Computed values

With r2SCAN ΔSCF on r2SCAN+rVV10 geometries, we obtain for a surface Ta atom (bonded to 5 N, and to Cl of the adsorbate; 0.5 Å below the adsorbate-free surface's top heavy atom) beside adsorbed atomic Cl on structurally distorted (100)-oriented cubic TaN with a bare surface (coverage 0.65 per nm²) (remark: its lab check passed, but had no case like this; the thin slab distorts; the surface is metastable, as it has a lower form; the slab is probably too thin, so it may be 0.4 eV off) a XPS chemical shift of Ta 4f7/2 from the substrate component of 0.04 eV, an initial-state Ta 4f7/2 chemical shift referenced to the substrate signal of -0.07 eV and a final-state term of ΔE_B(Ta 4f7/2) relative to the substrate peak of 0.11 eV.